DFT results

With PBEsol, we obtain for orthorhombic FeIr3 (space group Fmmm) a net magnetization of 0.65 μ_B/atom.
With r2SCAN, we obtain for monoclinic CoAgTe4 (space group P2/m) a smallest first-neighbour distance of cobalt of 2.552 Å and a distance from cobalt to the furthest atom in its first coordination sphere of 2.602 Å.
Calculations on monoclinic AlNbO4 (space group C2/m) ((001)-plane biaxial strain: +1%) with revPBE0 yield a calculated smallest direct gap of 6.156 eV.
Calculations on hexagonal Ta2VN3 (space group P-62c) with HSE03+SOC yield a mean density of states in a window of roughly ±0.4 eV centred on EF of 0.169 states/eV per atom.
Calculations on trigonal V2SiMoC4 (space group P3m1) with PET-MAD-S 1.6 (machine-learned potential) yield a mean atomic volume of 11.4 A^3/atom.
With HSE03, we obtain for orthorhombic La2Ir2Cu (space group Immm) a mean density of states in a window of roughly ±0.2 eV centred on EF of 0.495 states/eV per atom.
With HSEsol, we obtain for Sn2Pt2S7Te (space group Cm) (+5.4% shear strain between [001] and [010]) a calculated band gap of 1.04 eV.
With MS1, we obtain for tetragonal Cs2TiBr4Cl2 (space group I4/mmm) an E_form of -1.80 eV atom⁻¹.